Calculated properties

r²SCAN-D4//ωB97X-D3(BJ) gives the gas-phase ion-pair formation e⁻ + PHF → PH⁺ + F⁻ + e⁻ (remark: not checked against measurements) a thermochemical threshold energy at 0 K of 11.78 eV.

dielectric-dependent range-separated hybrid r²SCAN predicts that Hf on S's site in free-standing monolayer 1T-HfS2 (remark: such values missed their lab check) has a transition level above valence band (0/-1) of 2.53 eV, a transition level below conduction band (0/-1) of 0.52 eV and a transition level relative to the vacuum level (0/-1) of -4.96 eV.

harmonic transition-state theory on r²SCAN+rVV10//rev-vdW-DF2 predicts that the reaction cyclo[C(CCH3)CCCHCH]* → cyclo[C(CCH2)CCCHCH]* + H* on Ni/Si-terminated NiSi(111) (remark: the same calculation in rev-vdW-DF2 missed its lab check on barriers) has a log10 of the forward rate constant in s⁻¹ (200 °C) of 3.9, a log10 of the forward rate constant in s⁻¹ (300 °C) of 5.4, a log10 of the forward rate constant in s⁻¹ (400 °C) of 6.5 and a log10 of the backward rate constant in s⁻¹ (300 °C, per site at unit coverages) of 4.5.

rev-vdW-DF2 with HSE06 band edges predicts that an I dopant on an As site in B3 aluminum arsenide (using elemental reference phases for the atomic chemical potentials) (remark: not converged with the cell's size; not checked against measurements) has a formation energy with Fermi level in mid gap of 1.87 eV and a most stable charge with Fermi level in mid gap of 2 e.

r²SCAN with HSE06 band edges predicts that interstitial K in GeSi3 (P-4m2) (an ordered alloy) (remark: a lower state may be missing; this method missed its lab check) has a highest stable charge of 1 e and a lowest stable charge of 0.00 e.

transition-state theory on RPBE//r²SCAN+rVV10 predicts that the reaction O-HfBr3* + H → O-HfBr2* + HBr (ligand's removal by a hydrogen atom; following O-H* + HfBr4 → O-HfBr3* + HBr; the grafted Hf is bonded to one O and one OH of the surface) on hydroxylated α-cristobalite SiO$_2$(101) with 4.9 single silanols per nm² (in-plane supercell area 1.63 nm²) (remark: not checked against measurements; a lower path may exist; the products lie above the transition state) has a log10 of the rate of crossing the barrier in s⁻¹ (from the gas at 1 Torr, per free site, 100 °C) of -3.7, a log10 of the rate of crossing the barrier in s⁻¹ (from the gas at 1 Torr, per free site, 200 °C) of -1.8, a log10 of the rate of crossing the barrier in s⁻¹ (from the gas at 1 Torr, per free site, 300 °C) of -0.7 and a log10 of the rate of crossing the barrier in s⁻¹ (from the gas at 1 Torr, per free site, 400 °C) of 0.2.

DFT-PBEsol predicts that polar orthorhombic (Pca21) HfO$_2$ (single-domain (001) epitaxial film at -3% in-plane biaxial strain, 1 ∥ long axis, 3 ∥ polarization defined relative to the fluorite phase) (remark: not checked against measurements) has an elastic constant C11 of 491 GPa, an elastic constant C22 of 408 GPa, an elastic constant C33 of 438 GPa, an elastic constant C23 of 165 GPa, an elastic constant C13 of 157 GPa and an elastic constant C12 of 225 GPa.

ωB97M-V//ωB97X-D3(BJ) predicts that TiCl$_4$ + (CH$_3$)$_3$CNH$_2$ → Ti((CH$_3$)$_3$CNH)Cl$_3$ + HCl (protonolysis, gas phase) has a Eckart tunneling factor at the highest transition state (100 °C) of 1.4, a Eckart tunneling factor at the highest transition state (200 °C) of 1.2, a Eckart tunneling factor at the highest transition state (300 °C) of 1.1 and a Eckart tunneling factor at the highest transition state (400 °C) of 1.1.

ωB97M-V//r²SCAN+rVV10 predicts that the reaction O-H* + RuO4 → O-RuO3(OH)* on amorphous TiO$_2$ with 4.1 OH/nm² (in-plane cell area 1.46 nm²) (remark: r2SCAN+rVV10 missed its lab check on barriers; one patch of a glass that a learned potential made) has an activation barrier (from the adsorbed state) of 1.61 eV and a transition-state energy (relative to the separated reactants) of 1.02 eV.

r²SCAN+rVV10 gives Ge on Ga's site in free-standing monolayer GaTe (remark: not checked against measurements) a formation energy when neutral (from diamond-structure Ge and solid Ga) of 1.59 eV.

DFT (r2SCAN) predicts that tetragonal (P42/nmc) Hf0.5Zr0.5O2 with Lu on 6.25% of the cation sites and Ta on 6.25% of the cation sites (stress-free, one quasi-random Hf14Zr14Lu2Ta2O64 cell) (remark: not checked against measurements) has a mean optical permittivity of 4.89.

rev-vdW-DF2 predicts that Cu(100) with one Cu atom 1.8 Å below the surface replaced by N (N moves off-site on relaxation) (remark: this method missed its lab check on pure metals) has a substitution energy (N taken from gaseous NH3 minus 3/2 H2, Cu returned to solid Cu) of 2.09 eV and a segregation energy (from the like site 5.4 Å deep, negative if this site is favored) of -1.37 eV.

r²SCAN on r²SCAN+rVV10 geometries predicts that a Cl atom (bonded to 3 Mo of the surface; one of 2 alike) of reacted TiCl4 (split into Cl2Ti (on Mo and O) and 2 × Cl (on Mo)) on (110) surface of molybdenum with a 2×1 superstructure of oxygen in threefold hollows at half-monolayer coverage (adsorbed at a surface density of 0.89 × 10¹⁴ per cm²) (remark: other products may be lower) has a Bader charge of Cl (ground state) of -0.57 e, a Bader charge of Cl (with the core hole, counting its charge) of -0.05 e and an adsorbate's gain of Bader electrons with the core hole (which overstates the charge transfer) of 0.56.

rev-vdW-DF2 predicts that the band of the symmetric Si-H stretch of SiH3 bonded to Si (one mode per cell) at the reacting site after the step SiH4(g) → SiH3* + H* (at the two atoms of one dimer (bare Si and bare Si)) on silicon (001) (clean, 2x1 reconstruction) (2.4 nm² per periodic cell) (remark: the product may have lower forms) has a harmonic wavenumber of 2121 cm-1.

PBEsol on r²SCAN+rVV10 geometries gives a free-standing ZrO$_2$ slab (parent phase: polar orthorhombic Pca21, orientation: (001), cation layers: 6) (P along c, adsorption of 1 OH⁻ on the P+ surface and 1 H⁺ on the P− surface per 27 Å²) (remark: not checked against measurements; sensitive to the arrangement of H) a vacuum level at the polarization's positive face minus that at its negative face of -0.01 eV.

rev-vdW-DF2 predicts that pseudomorphic Ta on Pd(100) (remark: the same calculation in r2SCAN+rVV10 missed its lab check on wetting) has an energy per atom to add monolayer 1 from the unstrained bulk metal (negative if it wets) of 0.21 eV, an energy per atom to add monolayer 2 from the unstrained bulk metal of -0.36 eV, an energy per atom to add monolayer 3 from the unstrained bulk metal of 0.31 eV, a change in surface energy from the first monolayer, against the bulk metal of 0.45 J/m², a binding energy per atom of the first monolayer against free atoms (positive if bound) of 8.04 eV and an energy per atom to bury the first monolayer under the substrate's top layer of -1.46 eV.

r²SCAN+rVV10 predicts that OH adsorbed on β-Si3N4(0001) with 6.0 F and 6.0 NH per nm² (coverage 0.67 per nm², intact) (remark: not checked against measurements; the gap nearly closes, so it's sensitive to the cell and method; a bond of the surface opens) has an adsorption energy (negative if bound) of -0.83 eV.

B2GP-PLYP-D3(BJ)//ωB97X-D3(BJ) gives the gas-phase dissociation SnHEt3 → SnEt3 + H (remark: not checked against measurements) a bond dissociation energy at 0 K of 3.13 eV.

r²SCAN + defect scattering theory predicts that hydrogen displaced off-center from the silicon lattice site in TiSi$_2$ (titanium disilicide) (Cmcm) (4c silicon site, first neighbor another silicon atom 2.51 Å away) (remark: not checked against measurements) has a residual resistivity in the dilute limit (averaged over directions) of 32.6 μΩ cm per at.%, a residual resistivity in the dilute limit (along a) of 12.0 μΩ cm per at.%, a residual resistivity in the dilute limit (along b) of 71.2 μΩ cm per at.% and a residual resistivity in the dilute limit (along c) of 14.7 μΩ cm per at.%.

BEEF-vdW on rescaled rev-vdW-DF2 geometries predicts that Ir(111) with one Ir atom 2.2 Å below the surface replaced by P (remark: the same calculation in rev-vdW-DF2 missed its lab check on pure metals) has a substitution energy (P taken from gaseous PH3 minus 3/2 H2, Ir returned to solid Ir) of 0.60 eV and a segregation energy (from the like site 4.4 Å deep, negative if this site is favored) of -0.52 eV.

r²SCAN+rVV10 gives wz-Ga$_{0.75}$Sc$_{0.25}$N with a cation-site Gd concentration of 16.7% (unstressed, disorder represented by a single Ga$_{28}$Sc$_{12}$Gd$_8$N$_{48}$ quasirandom cell) a volume per cation site of 26.09 Å³, a c/a ratio of 1.540 and a mean internal parameter u of 0.3934.

ωB97X-D3(BJ) predicts that the gas-phase reaction SiF$_4$ + N$_2$H$_4$ → SiF$_3$NHNH$_2$ + HF has a Si-N distance (new bond in the first product) of 1.68 Å, a Si-N Mayer bond order (new bond in the first product) of 1.27, a Hirshfeld charge on the Si in the first product of 0.60 e, a H-F distance (new bond in the second product) of 0.93 Å and a H-F Mayer bond order (new bond in the second product) of 0.97.

DFT (LDA) gives wurtzite GaN alloyed with Zn and Zr at 4.17% and 4.17% of the cation sites, respectively (fully relaxed, single Ga$_{44}$Zn$_2$Zr$_2$N$_{48}$ SQS, single domain) (remark: the same calculation in r2SCAN+rVV10 missed its lab check) a piezoelectric constant d33 of 3.5 pm/V, a piezoelectric constant d31 of -1.8 pm/V, a piezoelectric constant d15 of -3.6 pm/V and a piezoelectric constant d33,f of a clamped film (along c) of 2.52 pm/V.

rev-vdW-DF2//r²SCAN+rVV10 gives the reaction C5H9O2* → C4H9* + CO2 at a full inhibitor layer of pivalic acid (bound by tBuCOOH → C5H9O2* + ½ H2; 3.8 per nm²) on bare Ru(0001) (1.57 nm² cell) (remark: r2SCAN+rVV10 missed its lab check on layers' densities and losses; other bonds change too) a reaction energy (to the adsorbed products) of 1.12 eV, a reaction energy (to the separated products) of 1.08 eV and a desorption energy of the gaseous product of -0.04 eV.